orthorhombic Lu2 S3 in Pnma, using the Bi<sub>2</sub>S<sub>3</sub> cell parameters by r²SCAN+D3(BJ) → mean distance to the nearest neighbour 2.696 Å, mean distance from the Lu site to its 7 nearest neighbours 2.930 Å
Ru3Ge in P63/mmc by r²SCAN → energy of formation 0.14 eV per atom
triclinic Al1 H1 S1 in P1, using the GaSH cell parameters by evGW@r²SCAN → calculated smallest direct gap 4.842 eV
InSbSe4 in P1 by MACE-MPA-0 (machine-learned potential) (remark: doubtful: it includes the strain energy of another functional's geometry) → energy relative to the P2/m order -18.92 meV/atom
tetragonal In1 Ir2 U2 in P4/mbm by MACE-MPA-0 (machine-learned potential) → volume 20.9 Å³ per atom
orthorhombic Ge2 Mo1 Si4 W2 in Fmm2 by GGA-PBEsol → density of states within about 0.2 eV of the Fermi level 0.115 states/eV per atom
tetragonal P1 Sc5 Se4 in I4/m by SG4 → density of states within about 0.2 eV of the Fermi level 0.502 states/eV per atom
Ti4CoPt in P4/mmm by r²SCAN → transverse speed of sound in a polycrystal 3.014 km/s, elastic Debye temperature 404.4 K
tetragonal Bi4 Hf5 in I4/m by MACE-MPA-0 (machine-learned potential) → volume 26.0 Å³ per atom
tetragonal Al6 Cu3 Pt1 Ru2 in P4/mmm by PET-OMat-S (machine-learned potential) → elastic constant C44 92.63 GPa, Poisson's ratio (Hill average) 0.301, longitudinal speed of sound in a polycrystal 5.630 km/s, transverse speed of sound in a polycrystal 3.004 km/s, elastic Debye temperature 418.2 K
hexagonal Br1 H2 I3 Y2 in P-6m2, P3m1 chemical order, 15% hetero-pairs by HSE06+D3 → energy relative to the P3m1 order with 20% unlike pairs 0.610 meV/atom
tetragonal Ag2 Au2 Ti7 Zr1 in I4mm, +1.5% isotropic strain within the (001) plane by r²SCAN → volume 17.7 Å³ per atom
tetragonal Pb4 S3 Se2 Sn1 in I4/mmm by PET-MAD-S 1.6 (machine-learned potential) → elastic constant C44 14.31 GPa, Poisson's ratio (Hill average) 0.290, longitudinal speed of sound in a polycrystal 3.430 km/s, transverse speed of sound in a polycrystal 1.864 km/s, elastic Debye temperature 205.0 K
orthorhombic Cu2 S4 Sn1 Zn1 in Ama2, [100] axis strained uniaxially by +0.8% by r²SCAN → lattice constant a 7.729 Å, lattice constant b 7.718 Å, lattice constant c 10.74 Å, density 4.554 g/cm³, mean distance to the nearest neighbour 2.304 Å, shortest distance from S to its first shell of neighbours 2.237 Å [lab value: unstrained Cu2 S4 Sn1 Zn1 (tetragonal): density 4.55 g/cm³ (calculated from X-ray cell)]
orthorhombic Ag1 Mg1 Sc2 in Cmcm by GGA-PBEsol → density of states within about 0.2 eV of the Fermi level 0.946 states/eV per atom
trigonal F6 Na2 Re1 in P-3m1 by GGA-PBEsol → largest spin moment on one atom 2.321 μB
Sr2GaSe4 in P21/c by r²SCAN → energy of formation -1.61 eV per atom
AlGa5N5As in P-6m2 by rev-vdW-DF2 → volume 14.5 Å³ per atom
trigonal Ba1 I1 Lu1 O6 in P312 by GGA-PBEsol (remark: doubtful) → hole mass (harmonic mean over directions) 4.774 m_e
stannite CZGS in I-42m, uniaxial strain ε = +1% along [001] by r²SCAN → volume 18.6 Å³ per atom
tetragonal C1 Co2 Mg1 Rh1 in P4/mmm, +2.25% isotropic strain within the (001) plane by r²SCAN → net moment 0.46 μB per atom
monoclinic Au2 Pd6 V1 in C2/m, shear strain of +3% between the [001] and [010] directions by r²SCAN → mean distance to the nearest neighbour 2.736 Å, shortest distance from V to its first shell of neighbours 2.716 Å, longest distance from V to its first shell of neighbours 2.827 Å
trigonal Al4 As3 In2 Sb3 in P3m1 by r²SCAN → volume 27.8 Å³ per atom
monoclinic Ag1 Co1 In1 Sb1 in P2/m by SevenNet-0 (machine-learned potential) (remark: without LO-TO splitting) → top optical phonon 205 cm⁻¹
tetragonal As3 P1 Si4 Ta2 V2 in I4mm by PET-OMat-S (machine-learned potential) → energy of formation -0.47 eV per atom
HgBrI in Cmc21, at 4 GPa by HSE06+D3 → longest distance from I to its first shell of neighbours 2.917 Å, change in volume -26.51 %
orthorhombic Au3 In1 Sb2 in Cmcm by r²SCAN → density of states within about 0.4 eV of the Fermi level 0.357 states/eV per atom
monoclinic C<sub>2</sub>H<sub>4</sub>O<sub>2</sub>SSe in Pc, under 1.5 GPa pressure by r²SCAN+D3(BJ) (remark: without LO-TO splitting) → top optical phonon 3214 cm⁻¹
Cs2TlCl5 in I4mm, -1.5% uniaxial strain along [110] by r²SCAN0 → calculated band gap 4.48 eV
tetragonal C1 S2 in P4<sub>2</sub>/mnm, biaxially strained by +2.25% in the (001) plane, cell otherwise fixed by r²SCAN+D3(BJ) (remark: doubtful) → hole mass (harmonic mean over directions) 1.104 m_e
trigonal Al2 Fe1 O1 Sn4 in P-3m1 by r²SCAN → volume 19.3 Å³ per atom
trigonal Ba2 Pb1 S3 in P-3m1, P-3m1 chemical order, 33% hetero-pairs by HSE → calculated band gap 2.83 eV